Relaxed structures from a DFT study of the reaction SiH2Cl* + H* → SiH2* + HCl(g) (elimination from an adsorbed fragment; the group's Cl leaves with the other site's H) at the two atoms of one dimer (Ge-SiH2Cl and Ge-H) on otherwise H-covered Ge(001)-2×1

They can include metastable forms and reference structures, such as a clean host or a free molecule. Learned potentials proposed many of the starting structures, and made any amorphous part.

A slab (Ge112H48Si), relaxed in r2SCAN+rVV10 with the first 64 atoms held:
161
Lattice="16.001 0 0 0 16.001 0 0 0 25" pbc="T T F"
H 2 0.829 6
H 6 0.829 6
H 10.001 0.829 6
H 14.001 0.829 6
H 2 3.171 6
H 6 3.171 6
H 10.001 3.171 6
H 14.001 3.171 6
H 2 4.829 6
H 6 4.829 6
H 10.001 4.829 6
H 14.001 4.829 6
H 2 7.171 6
H 6 7.171 6
H 10.001 7.171 6
H 14.001 7.171 6
H 2 8.83 6
H 6 8.83 6
H 10.001 8.83 6
H 14.001 8.83 6
H 2 11.172 6
H 6 11.172 6
H 10.001 11.172 6
H 14.001 11.172 6
H 2 12.83 6
H 6 12.83 6
H 10.001 12.83 6
H 14.001 12.83 6
H 2 15.172 6
H 6 15.172 6
H 10.001 15.172 6
H 14.001 15.172 6
Ge 2 2 7
Ge 6 2 7
Ge 10.001 2 7
Ge 14.001 2 7
Ge 2 6 7
Ge 6 6 7
Ge 10.001 6 7
Ge 14.001 6 7
Ge 2 10.001 7
Ge 6 10.001 7
Ge 10.001 10.001 7
Ge 14.001 10.001 7
Ge 2 14.001 7
Ge 6 14.001 7
Ge 10.001 14.001 7
Ge 14.001 14.001 7
Ge 0 2 8.414
Ge 4 2 8.414
Ge 8.001 2 8.414
Ge 12.001 2 8.414
Ge 0 6 8.414
Ge 4 6 8.414
Ge 8.001 6 8.414
Ge 12.001 6 8.414
Ge 0 10.001 8.414
Ge 4 10.001 8.414
Ge 8.001 10.001 8.414
Ge 12.001 10.001 8.414
Ge 0 14.001 8.414
Ge 4 14.001 8.414
Ge 8.001 14.001 8.414
Ge 12.001 14.001 8.414
Ge 7.972 0 9.821
Ge 12.043 -0.001 9.815
Ge 15.976 0 9.818
Ge 4.007 3.995 9.812
Ge 7.968 4.004 9.828
Ge 12.001 4.013 9.844
Ge 15.951 4.001 9.823
Ge 4.026 7.999 9.822
Ge 7.968 8 9.821
Ge 12.034 7.992 9.83
Ge 15.964 7.999 9.821
Ge 4.044 11.998 9.826
Ge 7.981 11.999 9.826
Ge 12.052 12.006 9.811
Ge 15.983 12.002 9.818
Ge 4.034 15.998 9.822
Ge 10.012 0.011 11.133
Ge 1.982 3.995 11.147
Ge 1.995 7.999 11.148
Ge 2.012 11.996 11.149
Ge 10.027 12.027 11.132
Ge 2.004 15.997 11.148
Ge 9.968 4.061 11.213
Ge 9.991 8.028 11.157
Ge 14.011 0.003 11.312
Ge 5.978 3.962 11.29
Ge 13.982 4.011 11.327
Ge 5.999 7.99 11.316
Ge 14.005 8.001 11.329
Ge 6.016 11.981 11.332
Ge 14.018 12.006 11.308
Ge 6.003 15.982 11.318
Ge 1.998 1.995 12.511
Ge 10.015 2.005 12.497
Ge 1.972 5.995 12.507
Ge 2.016 9.997 12.514
Ge 10.083 10.036 12.489
Ge 2.01 13.997 12.511
Ge 10.021 14.018 12.503
Ge 9.997 6.093 12.62
Ge 5.936 5.957 12.73
Ge 5.995 1.98 12.777
Ge 14.004 2 12.773
Ge 13.96 6.003 12.802
Ge 6.015 9.972 12.805
Ge 14.007 10.017 12.766
Ge 6.013 13.985 12.79
Ge 14.013 14.006 12.768
Ge 8.129 1.937 14.038
Ge 8.195 10.023 14.018
Ge 0.116 1.995 14.07
Ge 3.88 1.993 14.071
Ge 11.893 2.009 14.063
Ge 7.991 5.89 14.12
Ge 0.09 5.994 14.067
Ge 3.851 5.991 14.067
Ge 11.933 9.919 14.091
Ge 0.119 10.005 14.052
Ge 3.889 9.988 14.093
Ge 0.124 13.997 14.065
Ge 3.891 13.994 14.075
Ge 8.142 13.983 14.066
Ge 11.904 14.007 14.061
Ge 11.878 6.127 14.175
Ge 11.27 0.003 15.325
Ge 8.791 3.895 15.314
Ge 0.74 3.998 15.33
Ge 3.236 3.991 15.331
Ge 11.284 4.024 15.312
Ge 0.717 8 15.317
Ge 3.206 7.988 15.334
Ge 0.752 11.995 15.326
Ge 3.248 11.997 15.339
Ge 8.827 11.998 15.318
Ge 11.324 11.978 15.292
Ge 0.753 15.995 15.329
Ge 3.248 15.994 15.333
Ge 8.775 15.972 15.33
Ge 9.181 8.256 15.415
Ge 11.65 8.069 15.773
H 6.048 7.777 15.967
Si 7.357 7.111 16.174
H 11.832 12.015 16.745
H 3.784 -0.001 16.775
H 11.803 0.006 16.769
H 8.248 3.877 16.753
H 0.209 3.992 16.774
H 3.778 4.005 16.771
H 11.756 3.964 16.776
H 0.182 8.008 16.759
H 3.713 7.968 16.787
H 0.213 11.994 16.767
H 3.78 12.003 16.783
H 8.268 11.97 16.752
H 0.217 15.993 16.771
H 8.229 15.996 16.768
H 7.312 6.137 17.289
